Simulation summary

Crystal  Symmetry  Case  Method  Remark  Result
w-Al0.75Sc0.25N with Mg at 6.25% of the metal sites and charge-balancing vacancies at 2.08% of the N sites  -  no applied stress, one SQS realization with cell contents Al33Sc12Mg3N47, uniformly poled (one domain)  DFT-PBEsol  not checked against measurements  piezoelectric coefficient e33 2.56 C m⁻²; piezoelectric coefficient e31 -0.72 C m⁻²; piezoelectric coefficient e15 -0.27 C m⁻²; e31,f -2.28 C m⁻²
layered hexagonal phase of GaN with a lanthanum cation fraction of 8.33%, constrained to stay flat  -  in-plane lattice fixed to that of wurtzite (0001) at -2% biaxial strain, one Ga44La4N48 special quasirandom structure  DFT-PBEsol  not checked against measurements  relative energy (wurtzite film = 0) 521.8 meV per formula unit
gas-phase dissociative electron attachment e⁻ + SeMe(NHMe) → SeMe + NHMe⁻  -  -  B2GP-PLYP-D3(BJ)//ωB97X-D3(BJ)  not checked against measurements  thermodynamic threshold (T = 0 K) 1.82 eV
elementary step *SiClN(C(CH3)(NCH(CH3)2))(CH(CH3)2) → *SiN(C(CH3)(NCH(CH3)2))(CH(CH3)2) + *Cl on the Ni/Si termination of NiSi(111)  -  -  harmonic transition-state theory on optB88-vdW//rev-vdW-DF2  the same calculation in rev-vdW-DF2 missed its lab check on barriers; the surface itself rearranges  log10 of the forward rate constant in s⁻¹ at 200 °C 9.6; log10 of the forward rate constant in s⁻¹ at 300 °C 10.2; log10 of the forward rate constant in s⁻¹ at 400 °C 10.6
amorphous In-Ga-Zn oxide (In:Ga:Zn = 10:1:1)  -  In atom (neighbours O at 2.10, 2.11, 2.13, 2.15 and 2.22 Å; nearest metal In at 3.18 Å; 2.35 Å from the defect) at an O vacancy (charge +1; the missing O was bonded to 4 In; nearest metals In at 2.2 Å, In at 2.2 Å, In at 2.3 Å, In at 2.3 Å and In at 3.4 Å)  HSE06 on r²SCAN geometries  not checked against measurements; a learned potential made the glass; it may ionize in a larger cell; this method's Ga and In couplings were 30 to 70% too small in two measured radicals; the isotropic part lacks core polarization; this form is never the stable one in HSE06  a_iso(¹¹⁵In) 268 MHz; ¹¹⁵In hyperfine coupling tensor principal component (smallest in magnitude) 257 MHz; principal ¹¹⁵In hyperfine coupling constant of intermediate magnitude 257 MHz; largest-magnitude eigenvalue of the In-115 hyperfine matrix 288 MHz
C at the coincidence interface of Cu(111) with two sheets of graphene  -  solute density one per 0.66 nm², 12:13 coincidence cell, 16.1° rotation, graphene strained by -1.5% and -1.5%  r²SCAN+rVV10  not checked against measurements; an idealized interface, with no sites tried inside the graphene; may not be fully relaxed  free-surface segregation energy from an interstitial site in bulk Cu (negative if bound) (solute on the graphene fracture surface) 4.05 eV
delafossite CoPdO2  R-3m  -  r²SCAN + Boltzmann transport with electron-phonon scattering  this method missed its lab check on Hall coefficients for a constant mean free path; so anisotropic that a polycrystal's value can lie far from the mean; numerically unsure, as it hardly conducts in one direction; may not be converged; the functionals disagree on the Hall coefficient's sign  normal Hall coefficient at 295 K (low field along a, negative for n-type conduction) -3.66 ×10⁻¹⁰ m³/C; low-field ordinary RH (295 K, H ∥ c) -0.770 ×10⁻¹⁰ m³/C; low-field ordinary Hall constant at 295 K, averaged over field directions (positive if hole-like) -2.70 ×10⁻¹⁰ m³/C
gaseous SnO2⁺  -  doublet, cation of: tin dioxide  ωB97X-D3(BJ)  -  net Hirshfeld charge on the Sn atom 1.28 e; lowest net atomic charge on O from Hirshfeld population analysis -0.25 e; most positive Hirshfeld charge on a single O atom -0.04 e; Hirshfeld spin on Sn 0.03; lowest Hirshfeld spin population among the oxygen atoms 0.00; max. Hirshfeld spin on any one O atom 0.97
Li and V co-doped wurtzite AlN (8.33% and 8.33% of cation sites, respectively)  -  fully relaxed Al40Li4V4N48 supercell, one special quasi-random structure  r²SCAN+rVV10  only r2SCAN+rVV10 found the lowest electronic state  ρ 3.264 g/cc
gas-phase reaction InMe2(CH2tBu) → InMe2 + CH2tBu  -  -  a collision-limit estimate on ωB97M(2)//PBE0-D3(BJ)  not checked against measurements  log10 of an upper bound on the high-pressure rate constant in s⁻¹ at 200 °C -8.9; log10 of an upper bound on the high-pressure rate constant in s⁻¹ at 300 °C -3.9; log10 of an upper bound on the high-pressure rate constant in s⁻¹ at 400 °C -0.3
a-InGaZnO4 (low density, 4.75 g/cc)  -  O atom (bonded to 1 In, 1 Ga and 2 Zn; 3.59 Å from the defect) at an O vacancy (charge +2; the missing O was bonded to 2 In and 2 Zn; nearest metals Zn at 1.9 Å, Zn at 2.3 Å, In at 2.3 Å, In at 3.0 Å and Zn at 3.3 Å)  LAK on r²SCAN geometries  such values missed their lab check; a learned potential made the glass; the structure isn't a minimum in HSE06; includes a lasting rearrangement of the glass  C_Q (e²qQ/h) of ¹⁷O 3.78 MHz
gaseous Pb(NMe2)4  -  -  PBE0-D3(BJ)  -  permanent electric dipole moment 0.02 D; highest occupied molecular orbital (HOMO) energy -5.75 eV; calculated HOMO/LUMO gap, ΔEH-L 4.30 eV; zero-point vibrational energy (ZPVE) 853.0 kJ/mol; standard molar entropy at 298 K 606 J/(mol K); harmonic wavenumber of the strongest infrared band 2951 cm⁻¹
N dangling bond (backed by two Si and one Ga) with added H near the interface of Si3N4 on the polar faces of GaN  -  a-Si3N4/GaN(0001) Ga-face, interface 1, 1.4 Å into the a-Si3N4  DFT (r2SCAN)  one site in one model; a lower structure may be missing; not checked against measurements  energy released on binding a free H atom when EF lies at the top of the GaN valence band 4.99 eV; binding energy with respect to free atomic hydrogen for a mid-gap Fermi level in GaN (positive means favourable) 3.81 eV; H binding energy Eb (free-atom reference, positive if bound, EF at the GaN CBM) 2.62 eV
a rearranged form of bare monoclinic HfO2(001), after adsorbing 0.9 HF per nm²  -  1.05 nm² cell  rev-vdW-DF2//r²SCAN+rVV10  -  E_vac(modified) − E_vac(unmodified), each relative to the potential deep in the slab 0.01 eV
Cu_2 on the α-cristobalite SiO2(101) surface, surface Cl concentration 4.9 nm⁻²  -  lowest-lying isomer found, unreacted with the support  HSE06+D3(BJ)//r²SCAN+rVV10  the same calculation in r2SCAN+rVV10 missed its lab check  per-atom dissociation energy of the supported cluster into isolated adatoms 1.03 eV; binding energy of one atom to the rest of the adsorbed cluster, relative to an isolated adatom (positive if bound) 2.07 eV; Eb = (E_slab + n E_atom − E_cluster/slab)/n 1.32 eV
diamond cubic Si  Fd-3m  interstitial Zr, net spin 2 μB at charge +2 and 3 μB at charge +1  DD-r²SCAN  the spin is unsure; such values missed their lab check  E_rel (q = +2, from the q = +1 geometry) 0.08 eV; Huang–Rhys factor in charge state +2, starting from the geometry of charge state +1 2.9; effective phonon energy at charge +2, +2/+1 configuration coordinate 26 meV; E_rel (q = +1, from the q = +2 geometry) 0.08 eV; Huang–Rhys factor in charge state +1, starting from the geometry of charge state +2 2.7; effective phonon energy at charge +1, +2/+1 configuration coordinate 28 meV
monolayer MoS2 with 8.6 × 10¹⁴ cm⁻² of adsorbed oxygen  -  reaction 1/2 O2(g) → O(surface), 1.40 nm² supercell  r²SCAN+rVV10  not checked against measurements; a rebuilt layer, which a real surface needn't reach  cumulative average reaction energy up to this coverage, starting from zero -1.20 eV; avg. reaction energy, initial coverage 5.7 nm⁻², final coverage as stated -1.53 eV
In3AlAs4  P-43m  interstitial Cu, an ordered alloy  DD-RSH-CAM  -  shortest Cu–As bond length, q = +1 2.57 Å
PtAl2  Fm-3m  interstitial F, most stable site, F next to 2 Al and 1 Pt  DFT (r2SCAN)  rough, from a coarse k-mesh  defect relaxation volume 13.4 Å³
cluster of 4 aluminum atoms on an octahedrally coordinated (1T) PtSe2 monolayer  -  no reaction with the surface  HSE06+D3(BJ)//r²SCAN+rVV10  the same calculation in r2SCAN+rVV10 missed its lab check; rests on an intact structure that is metastable against reacting with the surface; the flat form isn't level  energy of the heaped or upright form less the flat-lying form 0.13 eV
wurtzite GaN  P63mc  W_i center, overall spin moment 1 μB when the defect charge is +1, 0 μB when it is 0  DD-r²SCAN  the same atoms are lower as another defect  E(+1/0) - E_VBM 3.04 eV; E_CBM - E(+1/0) 0.65 eV
wurtzite AlN with 16.7% Sc on the cation sublattice  -  fully relaxed Al40Sc8N48 supercell, one special quasi-random structure  HSE06 on r²SCAN+rVV10 geometries  this method missed its lab check  calculated bandgap (counting any defect levels) 5.16 eV
Ta((CH3)3CN)(CH3NCH2)(N(CH3)2)2 adsorbed on Si-terminated TaSi2(10-12)  -  -  rev-vdW-DF2  this method missed its lab check  formation energy ΔEf with respect to solid tantalum and gaseous CH4, NH3 and H2 5.65 eV
monoclinic Ga2O3  -  N_O center, O site with Ga coordination number 3 and average bond distance 1.87 Å, supercell moment 1 μB for charge +2, 0 μB for charge +1, metastable atomic arrangement for charge +2  DD-r²SCAN  such barriers missed their lab check, and real ones can be far lower  classical barrier for electron capture at charge state +2 (configuration-coordinate diagram) 1.81 eV
SiCl4 adsorbed on an amorphous Al2O3 surface carrying 7.2 F per nm²  -  0.90 intact molecules per nm²  r²SCAN+rVV10  one small patch, and a learned potential made the glass; the surface is metastable, as it has a lower form  net Bader charge of the adsorbate 0.03 e; vacuum level shift ΔE_vac due to adsorption -0.57 eV
production of OH⁻ plus Sn(OH)2 by dissociative attachment of a free electron to vapor-phase Sn(OH)3  -  -  r²SCAN-D4//ωB97X-D3(BJ)  not checked against measurements  thermodynamic threshold (T = 0 K) 0.26 eV
clean C54-TiSi2(001) surface  -  reaction [C4H9S]* + MoCl5 → Cl* + [C4H9S]MoCl4 at a full inhibitor layer of butanethiol (bound by BuSH → C4H9S* + H*; 5.1 per nm²), supercell area 1.57 nm², p_gas = 10 Pa  transition-state theory on r²SCAN+rVV10  not checked against measurements; each molecule is taken to wait as the bound ion; from a constrained structure, not a true saddle; other bonds change too; the adsorbed precursor is ionized, so this holds only at about one per cell; the slab has a lower form; with estimated vibrations  Arrhenius activation energy of the surface reaction starting from the adsorbed state at 400 °C 1.24 eV; log10 of the frequency factor for reaction of the adsorbed molecule in s⁻¹ at 400 °C 10.7; log10 k_fwd (k_fwd in s⁻¹, adsorbed reactant) at 400 °C 1.4
gas-phase dissociative ionization e⁻ + ZrCl4(SMe2) → ZrCl4⁺ + Me2S + 2 e⁻  -  -  PBE0-D3(BJ)//ωB97X-D3(BJ)  not checked against measurements  thermodynamic threshold (T = 0 K) 11.91 eV
oxygen vacancy with incorporated fluorine near the interface between amorphous Al2O3 and the amorphous In3GaZn2O8 beneath it  -  d_int = 1.3 Å (in a-Al2O3, from interface #1)  HISS  one site in one model; a nearby site is lower; a lower state of another sort isn't counted; a lower structure may be missing; not checked against measurements  F binding energy with EF at the valence band edge of a-In3GaZn2O8 (free-atom reference, positive = bound) 3.20 eV; dissociation energy for release of a free F atom, EF at midgap of a-In3GaZn2O8 4.79 eV; binding energy Eb referenced to an isolated F atom, positive for a bound state, for the Fermi level at the conduction band minimum of amorphous In3GaZn2O8 6.39 eV
SiMe3Cl adsorbed on hydroxylated monoclinic ZrO2(-111), with 4.5 bridging OH per nm²  -  0.75 intact molecules per nm²  RPBE-D3//r²SCAN+rVV10  not checked against measurements; at best metastable, as a reacted form is lower in r2SCAN+rVV10  adsorption energy (negative if bound) -0.59 eV
amorphous ternary oxide containing indium and gallium in a mole ratio of 1 to 5  -  O atom (bonded to 3 Ga; 3.97 Å from the defect) at an O vacancy (charge +2; the missing O was bonded to 3 Ga; nearest metals Ga at 2.0 Å, Ga at 2.2 Å, Ga at 2.3 Å, Ga at 3.2 Å and Ga at 3.9 Å)  DFT (r2SCAN)  not checked against measurements; a learned potential made the glass; without the cell's charged background, about 0.2 eV higher per unit of positive charge; with the core hole its sign may differ  initial-state O 1s core-level binding energy shift relative to the O average in the defect-free film 0.51 eV; initial-state contribution to the O 1s binding energy shift, referenced to the same atom with no defect present 0.45 eV
SF6 on Si0.5Ge0.5(100)-(2×1):Cl, one Cl on every dimer atom  -  0.82 intact molecules per nm²  r²SCAN+rVV10  one random arrangement of the alloy  smallest interatomic distance between non-bonded adsorbate F and surface Cl atoms 3.19 Å; maximum adsorption-induced S–F bond length change -0.003 Å